Calculated properties

| Crystal | Space group | System | Functional | Remark | Result |
|---|---|---|---|---|---|
| TaFeNi2O6 | R3 | - | DFT-PBEsol | - | reciprocal of the direction-averaged inverse hole effective mass 2.128 m0; largest on-site spin moment 3.696 Bohr magnetons |
| cesium hexafluorobromate | R-3m | +3% uniaxial strain along [0001] | DFT-HSE06 | doubtful | reciprocal of the direction-averaged inverse hole effective mass 6.248 m0 |
| PdS2Br6 | P-1 | - | r2SCAN+rVV10 | doubtful | reciprocal of the direction-averaged inverse hole effective mass 1.524 m0 |
| In2NaI3 | Immm | - | DFT-r2SCAN | - | reciprocal of the direction-averaged inverse hole effective mass 0.463 m0 |
| Ge2BiNbO6 | R3 | on the lattice of Sn2BiNbO6 | optB88-vdW | - | reciprocal of the direction-averaged inverse hole effective mass 0.792 m0 |
| C8H8I4 | P2_1/c | +1% uniaxial strain along [010] | r2SCAN+D3(BJ) | - | reciprocal of the direction-averaged inverse hole effective mass 1.287 m0 |
| Cu2AlInO4 | R-3m | on the lattice of Cu2InGaO4 | DFT-PBEsol | doubtful | reciprocal of the direction-averaged inverse hole effective mass 3.314 m0 |
| scheelite-type lead tungstate | I4_1/a | -0.5% uniaxial strain along [001] | DFT-PBEsol | - | reciprocal of the direction-averaged inverse hole effective mass 1.381 m0; strain energy Es 0.152 meV atom⁻¹; uniaxial stress (+ tensile, − compressive) -0.331 GPa |
| AlInSc2N4 | P4mm | - | HLE17 | doubtful | reciprocal of the direction-averaged inverse hole effective mass 0.755 m0 |
| Bi2Si2O7 | C2/m | +0.5% biaxial strain in the (001) plane | DFT-r2SCAN | - | reciprocal of the direction-averaged inverse hole effective mass 0.923 m0; strain energy Es 0.253 meV atom⁻¹; half-trace of the in-plane stress tensor (compression negative) 0.779 GPa |
| Sr5Bi2OTe | P4/mmm | at 1.5 GPa | DFT-r2SCAN | - | reciprocal of the direction-averaged inverse hole effective mass 0.214 m0 |
| lanthanum oxide | Pnma | -0.5% biaxial strain in the (100) plane | DFT-r2SCAN | - | reciprocal of the direction-averaged inverse hole effective mass 2.374 m0; strain energy Es 0.606 meV atom⁻¹; half-trace of the in-plane stress tensor (compression negative) -1.016 GPa |
| AlLiAuSc | F-43m | - | BEEF-vdW | doubtful: the gap is so narrow that the bands may be inverted | reciprocal of the direction-averaged inverse hole effective mass 0.406 m0 |
| PtHfO4 | Cmmm | started as Cmmm | r2SCAN+D3(BJ) | doubtful | reciprocal of the direction-averaged inverse hole effective mass 1.616 m0 |
| Zr2AlKO6 | Pmmm | - | DFT-r2SCAN | doubtful | reciprocal of the direction-averaged inverse hole effective mass 2.183 m0 |
| C14H9I | Pnma | at 3 GPa | DFT (LDA) | doubtful | reciprocal of the direction-averaged inverse hole effective mass 2.065 m0 |
| Al2Te2ClBr | Cm | - | vdW-DF-cx | - | reciprocal of the direction-averaged inverse hole effective mass 0.498 m0 |
| SrTaH7 | P21/m | at 6 GPa | DFT-PBEsol | - | reciprocal of the direction-averaged inverse hole effective mass 0.516 m0 |
| calcium hexafluorotitanate | Fm-3m | +2% biaxial strain in the (001) plane | WC | doubtful | reciprocal of the direction-averaged inverse hole effective mass 5.234 m0 |
| ScB4P5 | I-4 | - | MVS | - | reciprocal of the direction-averaged inverse hole effective mass 0.564 m0 |
| Al3InP4 | Amm2 | - | MVS | - | reciprocal of the direction-averaged inverse hole effective mass 0.371 m0 |
| cubic perovskite potassium nickel trifluoride | - | - | DFT-r2SCAN | doubtful | reciprocal of the direction-averaged inverse hole effective mass 8.232 m0 |
| indium sulfide | Pnma | - | rev-vdW-DF2 | - | reciprocal of the direction-averaged inverse hole effective mass 1.324 m0 |
| Ag3KCs2O6 | C2/m | - | DFT-r2SCAN | doubtful | reciprocal of the direction-averaged inverse hole effective mass 2.024 m0 |
| TaOBr2I | C2/m | - | rev-vdW-DF2 | - | reciprocal of the direction-averaged inverse hole effective mass 2.105 m0 |
| cadmium aluminate | P-42m | - | DFT-PBEsol | doubtful | reciprocal of the direction-averaged inverse hole effective mass 4.604 m0 |
| HgBaKSb | P-43m | - | DFT-r2SCAN | - | reciprocal of the direction-averaged inverse hole effective mass 0.286 m0; median photon energy of the optical transitions 2.154 eV; total-energy difference E − E(ordered F-43m) 12.57 meV atom⁻¹ |
| C6H6In2F2O4 | P-1 | - | DFT (LDA) | doubtful | reciprocal of the direction-averaged inverse hole effective mass 3.896 m0 |
| carbon disulfide | P4_2/mnm | +0.75% biaxial strain in the (001) plane | mBEEF | doubtful | reciprocal of the direction-averaged inverse hole effective mass 1.330 m0 |
| rhombohedral boron nitride | - | at 1.5 GPa | DFT (LDA) | doubtful | reciprocal of the direction-averaged inverse hole effective mass 0.887 m0 |
| O1-nickel dioxide | P-3m1 | +3% uniaxial strain along [0001] | optB86b-vdW | doubtful: it relaxed to a cell whose proportions differ from the given one's by over 8% | reciprocal of the direction-averaged inverse hole effective mass 3.462 m0; strain energy Es 0.565 meV atom⁻¹; uniaxial stress (+ tensile, − compressive) 1.038 GPa |
| CAtN | R3m | on the lattice of CIN | TASK | doubtful | reciprocal of the direction-averaged inverse hole effective mass 1.388 m0 |